Calculated properties

Task: estimate the r2SCAN+rVV10 result for the ligand transfer F* + NbCl5 → Cl* + NbFCl4, which hands Cl to a top Zn atom (originally bonded to 5 F) on ZnF2(110) (1.65 nm² cell) (remark: the product has a lower form).
Answer: new Cl–Zn bond length in the product 2.33 Å